Relaxed structures from a DFT study of these cases:
- C on O's site with added H near the interface of amorphous Al2O3 on amorphous InGa3Zn2O8
- C on O's site near the interface of amorphous Al2O3 on amorphous InGa3Zn2O8

They can include metastable forms and reference structures, such as a clean host or a free molecule. Learned potentials proposed many of the starting structures, and made any amorphous part.

A periodic cell (Al52CGa30HIn10O157Zn20, net moment 1 μB), relaxed in HSE06:
271
Lattice="11 0 0 0 11 0 0 0 25.3497" pbc="T T T"
Ga 8.368 3.926 0.219
O 7.863 9.352 0.225
O 0.28 9.888 0.274
In 2.533 3.885 0.397
Zn 7.527 0.296 0.695
Zn 3.593 0.675 0.674
O 5.609 7.18 0.71
Ga 5.542 5.231 0.95
Ga 9.581 9.073 0.926
Ga 3.435 7.319 0.991
O 3.684 5.452 1.125
O 8.938 5.48 1.148
O 5.787 3.18 1.198
In 10.969 6.177 1.238
O 1.508 7.701 1.182
O 8.986 2.849 1.594
O 0.341 0.985 1.729
O 2.972 2.3 1.676
Zn 10.935 2.873 1.654
O 3.28 10.12 1.754
Zn 1.439 9.679 1.884
O 8.977 10.53 2.139
O 6.281 0.351 2.196
O 9.872 7.788 2.33
O 0.727 4.479 2.356
Ga 6.047 2.096 2.618
O 5.985 5.511 2.788
Zn 8.297 6.41 2.768
O 3.924 7.81 2.758
Ga 10.287 0.376 3.123
O 7.241 7.997 3.104
Zn 8.69 3.669 3.269
Ga 5.607 7.287 3.325
Ga 2.828 2.018 3.46
Ga 3.845 9.881 3.465
In 7.284 10.003 3.471
O 0.371 9.832 3.585
O 7.285 2.446 3.938
O 4.656 2.54 3.867
Zn 4.771 4.575 3.909
O 0.949 6.731 3.912
Ga 10.705 8.076 3.964
O 2.865 0.36 4.148
Ga 1.263 4.821 4.087
O 10.006 1.824 4.275
O 8.701 5.235 4.3
Zn 2.804 7.137 4.311
O 5.416 9.751 4.391
O 1.764 2.956 4.58
O 3.104 5.209 4.673
O 8.614 10.671 4.949
O 2.954 8.922 5.025
Zn 1.586 10.337 5.113
Ga 8.307 1.515 5.208
O 5.13 7.215 5.154
Ga 5.482 2.457 5.572
O 5.915 4.262 5.622
O 10.02 8.015 5.637
Zn 10.725 2.881 5.844
O 0.528 4.688 5.833
Ga 4.611 8.847 5.971
O 6.648 1.162 6.125
In 7.823 4.967 6.199
Zn 4.817 5.851 6.421
O 8.763 2.853 6.494
In 2.44 3.857 6.535
Zn 10.751 6.331 6.584
In 9.125 9.579 6.702
O 0.55 10.295 6.685
O 4.067 2.459 6.767
O 4.553 10.438 6.992
O 7.109 9.17 7.24
O 0.967 2.429 7.419
Ga 6.323 10.815 7.384
O 9.188 5.721 7.467
O 1.319 7.08 7.474
O 3.627 5.094 7.741
O 6.315 6.003 7.668
Zn 1.53 0.562 7.78
O 4.229 8.046 7.787
Ga 0.85 8.766 7.783
O 8.858 0.262 8.082
Ga 4.472 1.938 8.478
In 8.048 2.217 8.478
O 10.118 8.888 8.511
O 6.146 1.161 8.711
Zn 2.884 6.722 8.675
Ga 3.882 9.788 8.669
In 6.199 7.813 8.785
O 3.187 0.753 8.909
O 2.044 9.594 8.858
Ga 5.465 4.836 8.963
O 7.137 3.988 9.103
Ga 0.367 2.728 9.176
Zn 8.806 5.137 9.246
O 9.654 3.208 9.521
O 5.503 9.677 9.621
O 0.264 0.874 9.705
O 4.507 3.313 9.694
O 1.605 3.948 9.755
Ga 9.619 10.909 9.77
Ga 9.539 7.893 9.945
O 4.875 6.282 9.995
O 7.818 7.276 9.972
Zn 1.954 0.1 10.381
O 10.134 6.225 10.356
Zn 6.339 0.199 10.564
O 8.259 0.991 10.578
O 2.099 7.026 10.575
Ga 3.046 3.373 10.805
O 9.793 9.467 11.013
In 0.855 5.431 11.155
O 2.981 9.824 11.336
O 2.467 1.779 11.541
In 9.206 2.574 11.642
Zn 7.847 6.32 11.758
Ga 4.402 6.359 11.785
Ga 2.196 8.315 11.909
O 0.052 3.535 11.981
O 3.21 4.803 11.978
O 5.402 0.863 12.096
H 5.97 4.169 12.13
O 8.324 4.469 12.169
O 6.069 6.914 12.404
Zn 3.722 0.126 12.557
Ga 1.127 1.581 12.845
O 10.335 1.137 12.878
Ga 9.855 9.097 12.867
O 3.482 7.481 12.997
O 8.509 7.825 12.982
O 0.641 8.352 13.015
C 5.681 3.747 13.09
O 0.646 5.683 13.273
Ga 6.201 1.921 13.354
O 2.01 0.098 13.539
Ga 6.745 8.239 13.539
O 8.073 2.187 13.699
Al 0.159 4.078 13.676
Zn 3.893 4.156 13.751
O 6.629 10.018 13.805
Al 8.074 4.07 13.854
O 1.385 2.893 14.088
Al 0.716 7.077 14.286
O 9.736 10.035 14.444
Ga 9.493 0.961 14.624
O 9.689 4.069 14.626
O 7.533 5.531 14.769
Al 3.739 7.504 14.843
O 5.571 1.404 15.086
O 4.184 5.72 15.061
O 5.795 7.586 15.08
O 3.398 9.309 15.097
Al 2.044 10.493 15.169
O 2.088 6.811 15.302
O 10.345 7.295 15.332
Al 6.521 10.869 15.306
O 3.289 3.456 15.587
Al 5.89 5.765 15.576
Al 8.788 6.499 15.74
O 8.113 0.386 15.92
O 10.616 1.922 15.905
Al 1.529 2.542 15.879
Al 2.573 5.164 15.948
Al 9.979 9.004 15.952
O 0.713 9.674 16.047
O 2.356 0.977 16.057
O 8.291 8.215 16.085
Al 4.81 2.688 16.155
O 0.896 4.295 16.169
Al 9.957 3.597 16.425
O 5.904 4.086 16.373
O 5.783 9.815 16.493
Al 6.611 8.206 16.717
Al 4.12 9.382 16.732
O 8.211 2.882 16.945
O 9.071 5.19 16.924
O 4.122 7.675 17.022
O 6.754 6.344 17.132
Al 7.402 4.418 17.32
Al 8.077 1.227 17.482
O 2.96 10.209 17.642
O 4.422 1.944 17.664
O 2.719 5.344 17.678
O 1.653 2.536 17.836
Al 1.208 9.632 17.778
Al 2.788 1.033 17.937
O 10.274 9.12 18.099
O 10.414 3.471 18.246
Al 2.969 7.018 18.183
O 1.493 7.974 18.249
O 6.649 0.615 18.325
Al 1.269 4.358 18.269
O 6.909 8.517 18.443
O 9.469 0.826 18.494
O 0.986 0.201 18.611
Al 0.036 1.811 18.571
O 0.205 5.748 18.589
Al 7.334 6.82 18.912
Al 9.557 5.068 18.963
Al 10.841 7.443 18.959
O 7.593 4.783 19.052
O 9.078 6.871 19.08
Al 5.253 1.548 19.213
Al 9.565 10.254 19.343
Al 6.481 10.055 19.374
O 3.523 0.929 19.67
O 4.827 9.357 19.658
O 3.562 6.83 19.81
O 6.068 2.912 20.131
O 1.956 4.264 20.055
O 6.055 6.437 20.084
O 8.066 10.049 20.207
O 0.57 1.886 20.284
Al 1.076 0.141 20.496
Al 6.237 4.699 20.519
O 5.842 0.463 20.621
O 2.2 9.742 20.599
O 9.864 4.713 20.685
O 0.28 7.499 20.678
Al 5.009 7.834 20.65
Al 3.876 10.463 20.681
Al 3.026 5.493 20.806
O 10.529 10.32 20.784
Al 1.402 3.053 21.233
O 4.453 4.593 21.378
Al 6.673 1.822 21.481
Al 0.139 5.829 21.532
Al 1.826 8.146 21.535
O 6.351 8.581 21.616
O 1.898 6.254 21.924
O 3.688 8.223 21.896
Al 7.708 9.568 21.881
O 8.345 2.347 21.981
O 7.271 4.878 22.029
O 2.769 2.446 22.248
Al 8.959 4.22 22.151
O 1.102 0.377 22.291
O 0.509 3.993 22.392
O 4.016 10.944 22.479
Al 4.221 3.38 22.649
Al 10.717 10.163 22.599
O 9.188 9.052 22.721
O 7.206 0.092 22.848
O 5.712 2.448 22.841
O 9.878 6.034 22.773
Al 2.573 0.822 23.041
O 0.903 8.811 23.041
Al 6.651 5.767 23.439
O 5.083 6.398 23.423
Al 8.53 1.352 23.463
Al 9.329 7.47 23.548
Al 4.294 7.918 23.49
Al 5.474 10.808 23.516
O 10.03 0.47 23.876
O 9.327 3.775 23.943
O 7.659 7.105 24.035
Al 0.092 3.97 24.064
O 5.463 9.149 24.146
O 4.111 3.475 24.41
O 2.964 8.02 24.645
O 2.16 0.556 24.696
Al 5.769 2.588 24.763
O 6.694 4.581 24.826
Al 1.129 8.38 24.782
O 5.181 0.858 24.903
O 7.585 1.903 24.864
O 0.972 5.145 25.018
O 10.339 7.699 24.993
O 0.567 2.592 25.063
Al 6.652 8.185 25.055
Al 0.446 0.747 25.215

A periodic cell (Al52CGa30HIn10O157Zn20, charge -1), relaxed in HSE06:
271
Lattice="11 0 0 0 11 0 0 0 25.3497" pbc="T T T"
Ga 8.374 3.929 0.219
O 7.863 9.345 0.23
O 0.282 9.89 0.276
In 2.538 3.887 0.388
Zn 7.52 0.289 0.686
Zn 3.597 0.678 0.671
O 5.63 7.184 0.743
Ga 5.546 5.232 0.945
Ga 9.583 9.073 0.925
Ga 3.433 7.321 0.989
O 3.688 5.455 1.118
O 5.786 3.176 1.196
O 8.941 5.482 1.153
In 10.971 6.179 1.234
O 1.508 7.704 1.181
O 8.986 2.852 1.597
O 0.34 0.988 1.728
O 2.972 2.305 1.673
Zn 10.937 2.877 1.65
O 3.283 10.125 1.752
Zn 1.441 9.687 1.884
O 8.98 10.53 2.139
O 6.283 0.348 2.193
O 9.876 7.788 2.33
O 0.726 4.483 2.354
Ga 6.05 2.093 2.615
O 5.986 5.503 2.788
Zn 8.305 6.404 2.781
O 3.924 7.814 2.755
Ga 10.287 0.379 3.126
O 7.25 7.991 3.124
Zn 8.695 3.658 3.282
Ga 5.609 7.283 3.306
Ga 2.831 2.024 3.457
Ga 3.848 9.882 3.464
In 7.288 10.002 3.47
O 0.376 9.837 3.587
O 7.285 2.434 3.941
O 4.66 2.537 3.864
Zn 4.778 4.572 3.917
O 0.962 6.737 3.904
Ga 10.715 8.078 3.962
O 2.866 0.363 4.14
Ga 1.266 4.826 4.084
O 10.004 1.827 4.278
O 8.694 5.224 4.311
Zn 2.815 7.14 4.32
O 5.42 9.758 4.388
O 1.765 2.961 4.573
O 3.106 5.209 4.668
O 8.621 10.666 4.947
O 2.962 8.929 5.024
O 5.122 7.218 5.141
Zn 1.596 10.345 5.119
Ga 8.306 1.507 5.219
Ga 5.483 2.449 5.574
O 5.913 4.256 5.627
O 10.018 8.007 5.626
O 0.526 4.695 5.825
Zn 10.711 2.895 5.857
Ga 4.623 8.854 5.973
O 6.646 1.152 6.128
In 7.816 4.964 6.22
Zn 4.812 5.863 6.419
O 8.76 2.846 6.498
In 2.436 3.859 6.534
Zn 10.753 6.335 6.598
In 9.116 9.562 6.7
O 0.565 10.293 6.689
O 4.059 2.453 6.755
O 4.556 10.443 6.994
O 7.096 9.165 7.233
O 0.962 2.447 7.423
Ga 6.325 10.814 7.41
O 9.196 5.707 7.474
O 1.34 7.078 7.463
O 3.623 5.098 7.731
O 6.308 6.017 7.662
Zn 1.498 0.572 7.803
O 4.231 8.053 7.79
Ga 0.862 8.761 7.785
O 8.856 0.252 8.072
Ga 4.464 1.933 8.467
In 8.047 2.215 8.494
O 10.118 8.849 8.47
O 6.139 1.171 8.717
Zn 2.883 6.713 8.704
Ga 3.877 9.796 8.672
In 6.186 7.821 8.8
O 3.177 0.748 8.901
O 2.044 9.574 8.884
Ga 5.458 4.842 8.957
O 7.131 3.996 9.067
Ga 0.367 2.748 9.189
Zn 8.804 5.137 9.265
O 9.652 3.211 9.522
O 5.505 9.709 9.623
O 0.275 0.877 9.674
O 4.499 3.316 9.67
O 1.603 3.975 9.755
Ga 9.616 10.935 9.767
Ga 9.53 7.902 9.93
O 4.846 6.285 9.985
O 7.814 7.276 9.953
O 10.139 6.24 10.337
Zn 1.961 0.095 10.398
Zn 6.318 0.245 10.615
O 8.252 1.006 10.553
O 2.094 6.999 10.609
Ga 3.043 3.372 10.786
O 9.823 9.483 10.97
In 0.817 5.432 11.194
O 2.983 9.817 11.359
O 2.454 1.782 11.514
In 9.193 2.578 11.671
Ga 4.394 6.345 11.794
Zn 7.858 6.322 11.764
Ga 2.184 8.309 11.938
O 0.062 3.545 11.982
O 3.29 4.744 11.998
O 5.366 0.995 12.107
O 8.364 4.487 12.127
O 6.066 6.893 12.39
H 5.937 4.313 12.455
Zn 3.75 0.115 12.582
O 10.354 1.133 12.834
Ga 1.133 1.587 12.835
Ga 9.849 9.118 12.83
O 8.481 7.887 12.896
O 3.476 7.474 12.993
O 0.616 8.342 13.031
O 0.606 5.683 13.315
Ga 6.118 2.067 13.409
O 2.017 0.105 13.533
C 5.874 3.985 13.497
Ga 6.733 8.227 13.545
O 8.051 2.125 13.595
Zn 3.87 4.01 13.741
Al 0.123 4.065 13.701
Al 7.978 4.105 13.82
O 6.541 10.005 13.767
O 1.39 2.895 14.079
Al 0.649 7.079 14.342
O 9.712 10.077 14.384
Ga 9.449 1.004 14.575
O 9.632 3.947 14.593
O 7.676 5.637 14.764
Al 3.722 7.473 14.847
Al 5.867 5.464 14.999
O 4.072 5.689 14.992
O 5.762 7.471 15.02
O 5.554 1.401 15.117
O 3.348 9.289 15.094
Al 2.006 10.486 15.161
O 2.04 6.844 15.339
Al 6.504 10.858 15.277
O 10.272 7.33 15.381
O 3.269 3.421 15.614
O 8.094 0.401 15.894
O 10.602 1.901 15.902
Al 1.521 2.533 15.877
Al 2.552 5.159 15.92
Al 8.682 6.578 15.921
Al 9.912 9.055 15.885
O 0.655 9.699 16.045
O 2.332 0.958 16.06
O 0.877 4.288 16.141
O 8.224 8.348 16.06
Al 4.823 2.718 16.173
Al 9.921 3.581 16.406
O 5.883 4.153 16.36
O 5.75 9.787 16.443
Al 6.519 8.132 16.688
Al 4.09 9.387 16.711
O 8.171 2.911 16.941
O 9.134 5.173 16.952
O 4.162 7.681 17.025
O 6.997 6.395 17.147
Al 7.381 4.507 17.285
Al 8.06 1.247 17.457
O 2.943 10.201 17.649
O 4.414 1.96 17.675
O 2.705 5.338 17.658
O 1.647 2.529 17.831
Al 1.173 9.627 17.774
Al 2.782 1.03 17.928
O 10.418 3.458 18.241
Al 2.981 7.009 18.157
O 1.505 7.97 18.238
O 10.292 9.122 18.162
O 6.635 0.621 18.311
Al 1.264 4.349 18.258
O 6.87 8.539 18.423
O 9.446 0.826 18.49
O 0.976 0.199 18.619
Al 0.027 1.804 18.563
O 0.223 5.74 18.631
Al 9.556 5.057 18.938
Al 7.368 6.87 18.902
Al 10.855 7.448 18.962
O 7.597 4.771 19.055
O 9.103 6.879 19.095
Al 5.249 1.559 19.21
Al 6.476 10.067 19.336
Al 9.551 10.26 19.354
O 3.519 0.93 19.671
O 4.835 9.369 19.687
O 3.576 6.825 19.79
O 1.978 4.247 20.046
O 6.057 2.926 20.132
O 6.081 6.458 20.073
O 8.045 10.027 20.208
O 0.566 1.887 20.284
Al 1.066 0.144 20.497
Al 6.277 4.716 20.48
O 5.85 0.482 20.622
Al 5.016 7.833 20.644
O 2.196 9.747 20.615
O 9.861 4.711 20.678
O 0.281 7.519 20.686
Al 3.869 10.472 20.681
Al 3.034 5.491 20.786
O 10.507 10.348 20.803
Al 1.409 3.051 21.224
O 4.465 4.615 21.385
Al 6.668 1.846 21.469
Al 0.134 5.834 21.502
Al 1.827 8.142 21.534
O 6.336 8.553 21.672
O 1.894 6.243 21.902
O 3.685 8.198 21.896
Al 7.695 9.553 21.881
O 8.343 2.342 21.986
O 7.279 4.881 22.026
Al 8.967 4.22 22.145
O 2.778 2.448 22.246
O 1.102 0.381 22.298
O 0.507 3.98 22.386
O 4.016 10.938 22.483
Al 4.228 3.392 22.639
Al 10.715 10.165 22.601
O 9.185 9.048 22.722
O 5.716 2.453 22.843
O 9.892 6.036 22.767
O 7.208 0.072 22.864
Al 2.576 0.826 23.039
O 0.903 8.812 23.045
Al 6.657 5.764 23.435
Al 8.519 1.334 23.457
O 5.09 6.397 23.48
Al 9.335 7.468 23.543
Al 4.301 7.918 23.487
Al 5.476 10.8 23.517
O 10.027 0.467 23.882
O 9.329 3.79 23.945
O 7.669 7.096 24.042
Al 0.094 3.975 24.055
O 5.455 9.15 24.17
O 4.114 3.477 24.405
O 2.967 8.021 24.645
O 2.162 0.563 24.697
Al 5.773 2.589 24.758
O 6.699 4.577 24.827
Al 1.131 8.382 24.781
O 5.184 0.858 24.901
O 7.589 1.9 24.863
O 0.976 5.147 25.015
O 10.341 7.699 24.993
O 0.565 2.597 25.061
Al 6.654 8.176 25.055
Al 0.445 0.751 25.211

A periodic cell (Al52CGa30In10O157Zn20, charge +6), relaxed in r2SCAN:
270
Lattice="11 0 0 0 11 0 0 0 25.3497" pbc="T T T"
O 7.851 9.386 0.165
O 5.441 7.132 0.32
O 0.267 9.887 0.306
Ga 8.274 4.082 0.36
In 2.489 3.859 0.536
Zn 3.598 0.622 0.648
Zn 7.492 0.289 0.673
Ga 5.48 5.241 0.939
Ga 9.55 9.101 0.924
Ga 3.373 7.319 0.979
O 5.882 3.219 1.206
O 3.638 5.452 1.198
O 8.896 5.619 1.153
O 1.477 7.72 1.183
In 10.964 6.213 1.296
O 3.025 2.224 1.695
O 8.916 2.94 1.658
O 0.344 0.991 1.782
Zn 10.855 2.854 1.755
O 3.236 10.108 1.754
Zn 1.404 9.643 1.934
O 8.932 10.567 2.12
O 6.201 0.37 2.153
O 0.761 4.449 2.332
O 9.825 7.833 2.337
Ga 5.982 2.102 2.633
O 5.97 5.567 2.746
O 3.932 7.809 2.723
Zn 8.255 6.473 2.809
O 7.149 8.06 2.912
Ga 10.247 0.37 3.145
Zn 8.586 3.73 3.356
Ga 5.585 7.315 3.381
In 7.228 10.041 3.435
Ga 2.78 1.996 3.478
Ga 3.824 9.913 3.461
O 0.321 9.832 3.621
O 0.859 6.725 3.849
O 4.596 2.583 3.87
Zn 4.725 4.617 3.86
O 7.194 2.463 3.989
Ga 10.632 8.092 3.992
Ga 1.22 4.831 4.082
O 2.833 0.354 4.206
Zn 2.722 7.148 4.191
O 9.949 1.851 4.255
O 8.634 5.315 4.361
O 5.382 9.793 4.419
O 1.705 2.959 4.591
O 3.065 5.25 4.678
O 2.907 8.88 4.991
O 8.544 10.693 4.95
Zn 1.548 10.289 5.12
Ga 8.273 1.542 5.213
O 5.19 7.249 5.188
Ga 5.449 2.513 5.562
O 5.831 4.327 5.617
O 9.97 8.04 5.688
Zn 10.67 2.923 5.787
O 0.472 4.731 5.832
Ga 4.547 8.847 5.958
O 6.629 1.259 6.242
In 7.722 5.037 6.274
Zn 4.73 5.878 6.387
O 8.743 2.921 6.468
In 2.391 3.866 6.506
Zn 10.613 6.312 6.572
In 8.983 9.587 6.699
O 0.536 10.323 6.73
O 4.002 2.453 6.757
O 4.416 10.438 6.989
O 6.981 9.184 7.269
Ga 6.186 10.825 7.35
O 0.852 2.468 7.425
Zn 1.596 0.684 7.533
O 9.074 5.833 7.597
O 1.059 7.075 7.625
O 6.212 6.08 7.693
O 3.563 5.107 7.761
O 4.089 8.03 7.762
Ga 0.711 8.813 7.835
O 8.786 0.288 8.069
In 7.896 2.174 8.342
Ga 4.379 1.899 8.467
Zn 2.731 6.748 8.508
O 9.966 9 8.627
Ga 3.733 9.758 8.66
O 3.019 0.738 8.846
O 6.022 1.088 8.772
O 6.969 3.943 8.849
In 6.066 7.842 8.815
Ga 5.308 4.824 8.883
O 1.938 9.42 9.019
Ga 0.153 2.664 9.145
Zn 8.652 4.987 9.237
O 9.442 3.148 9.612
O 4.358 3.289 9.677
O 5.278 9.622 9.693
Ga 9.519 10.814 9.745
O 1.344 3.906 9.845
O 0.057 0.912 9.875
Ga 9.366 7.938 10.008
O 4.908 6.235 10.066
Zn 1.742 0.061 10.269
O 7.577 7.705 10.275
Zn 6.249 0.084 10.536
O 9.719 6.214 10.598
O 8.157 0.745 10.718
Ga 2.868 3.279 10.724
O 2.097 6.837 10.651
O 9.849 9.423 11.147
In 0.544 5.38 11.155
O 2.831 9.928 11.332
O 2.386 1.696 11.521
Ga 3.836 6.226 11.512
In 9.117 2.321 11.704
O 7.339 4.461 11.721
Zn 7.773 6.563 11.816
Ga 2.13 8.373 11.769
O 3.099 4.59 12.02
O 5.411 0.735 12.178
O 10.66 3.632 12.164
C 6.284 4.56 12.408
Zn 3.67 0.147 12.503
O 5.886 5.813 12.682
O 3.512 7.551 12.785
Ga 1.169 1.488 12.892
O 5.625 3.608 12.941
O 0.726 8.377 13.025
Ga 10.019 9.158 12.963
O 10.387 1.04 13.068
O 0.64 5.707 13.297
O 8.563 7.849 13.3
Ga 6.446 1.253 13.545
O 7.911 2.4 13.497
O 2.084 0.114 13.69
Zn 3.762 4.013 13.722
Al 0.257 4.077 13.777
O 1.565 2.902 14.018
Al 0.896 7.111 14.272
Ga 7.269 8.862 14.273
O 7.036 10.616 14.32
O 7.755 5.432 14.391
Al 3.861 7.676 14.549
O 5.75 7.796 14.559
Al 8.215 3.675 14.675
Al 6.022 6.016 14.657
O 9.912 9.921 14.7
O 4.279 5.729 14.781
Ga 10.023 0.807 14.902
O 9.935 3.897 14.918
O 3.662 9.434 15.131
Al 8.858 6.731 15.189
O 5.631 1.46 15.27
O 2.311 6.992 15.254
O 10.522 7.4 15.343
Al 2.309 10.59 15.313
O 3.476 3.548 15.651
O 8.5 1.001 15.883
Al 1.688 2.653 15.864
O 1.166 4.524 15.897
O 7.968 8.121 15.873
Al 2.875 5.375 15.959
Al 6.833 0.309 16.105
O 2.815 1.154 16.103
O 0.179 1.654 16.081
Al 4.345 2.129 16.222
Al 10.487 9.01 16.161
O 1.106 9.689 16.227
O 7.59 3.394 16.314
O 6.364 6.049 16.471
Al 10.511 4.551 16.583
O 9.108 5.661 16.628
Al 6.379 7.86 16.827
Al 4.336 9.459 16.779
O 6.048 9.809 16.759
Al 7.529 4.94 17.087
O 4.472 7.736 17.064
Al 8.48 2.004 17.368
O 3.008 5.483 17.722
O 6.912 1.238 17.752
O 1.692 2.773 17.83
O 9.833 3.325 17.838
O 3.208 10.289 17.761
O 4.382 1.97 17.974
O 10.376 9.017 18.034
Al 1.537 9.575 18.059
Al 2.787 1.071 18.241
O 1.695 7.812 18.233
Al 0.054 1.819 18.281
O 0.214 5.378 18.258
O 1.05 0.27 18.415
O 9.511 0.881 18.353
Al 1.792 4.46 18.514
Al 3.404 7.184 18.456
O 6.941 8.003 18.478
O 7.732 4.874 18.814
Al 0.001 7.307 18.9
Al 5.738 1.493 19.027
Al 9.572 4.907 19.059
O 9.298 6.745 19.241
Al 9.53 10.322 19.187
Al 7.553 6.66 19.401
O 4.548 8.706 19.538
Al 6.28 9.376 19.507
O 5.439 10.968 19.823
O 7.969 10.034 19.91
O 2.912 0.834 20
O 0.433 1.984 20.078
O 3.592 6.522 20.076
Al 1.13 0.232 20.343
O 6.335 2.674 20.285
O 1.937 4.267 20.266
O 6.106 6.136 20.252
O 2 9.538 20.274
Al 3.767 10.255 20.489
O 0.466 7.207 20.591
O 10.497 10.379 20.634
O 9.936 4.586 20.698
Al 6.097 4.455 20.812
Al 4.962 7.467 20.961
Al 3.014 5.36 21.178
O 6.455 8.558 21.182
Al 1.263 2.902 21.29
O 4.433 4.348 21.524
Al 1.786 8.111 21.536
Al 0.208 5.722 21.65
Al 7.734 9.66 21.669
Al 6.934 1.827 21.793
O 3.583 8.387 21.912
O 1.075 0.407 22.133
O 8.565 2.398 22.137
O 7.313 4.777 22.116
Al 9.057 4.256 22.235
O 1.899 6.203 22.222
O 4 10.949 22.312
O 6.924 0.116 22.381
O 2.644 2.437 22.376
O 0.39 3.911 22.467
Al 10.689 10.245 22.485
O 9.143 9.125 22.602
O 9.809 6.013 22.739
Al 4.154 3.186 22.81
O 5.138 6.618 22.782
O 5.747 2.447 22.92
Al 2.541 0.729 22.966
O 0.83 8.848 22.962
Al 6.605 5.83 23.393
Al 5.404 10.848 23.394
Al 9.305 7.53 23.489
Al 4.226 7.985 23.503
Al 8.987 1.87 23.788
O 10.158 0.563 23.92
O 7.612 7.181 23.911
O 5.5 9.173 23.958
O 9.37 3.698 24.114
Al 0.165 3.961 24.189
O 4.122 3.461 24.526
O 2.171 0.454 24.633
O 2.901 8.022 24.621
Al 5.789 2.545 24.827
O 6.653 4.684 24.799
Al 1.069 8.41 24.754
O 5.168 0.82 24.852
O 7.59 1.861 24.853
O 10.301 7.73 24.938
Al 6.64 8.251 24.982
O 0.983 5.2 25.056
O 0.637 2.581 25.153
Al 0.516 0.717 25.284
